1. BNbO4 in F-43m: RPA@r²SCAN E$_{form}$ -2.5 eV atom⁻¹